gas-phase DEA reaction Zr(GeH₃)Cl₃ + e⁻ → Zr(GeH₃)Cl₂ + Cl⁻
functional: ωB97M-V//ωB97X-D3(BJ)
remark: not checked against measurements
thermochemical onset at 0 K: 1.48 eV

dissociative electron ionisation of an isolated GaH molecule into Ga⁺, neutral H and 2 outgoing electrons
functional: PBE0-D3(BJ)//ωB97X-D3(BJ)
remark: not checked against measurements
thermochemical onset at 0 K: 8.72 eV

gas-phase dissociative electron attachment e⁻ + MnMe(CO)2 → Mn(CO)2 + CH3⁻
functional: PBE0-D3(BJ)//ωB97X-D3(BJ)
remark: not checked against measurements
thermochemical onset at 0 K: 2.12 eV

the gas-phase dissociative ionization e⁻ + CrOBr2 → CrBr2⁺ + O + 2 e⁻
functional: PBE0-D3(BJ)//ωB97X-D3(BJ)
remark: not checked against measurements
thermochemical onset at 0 K: 13.76 eV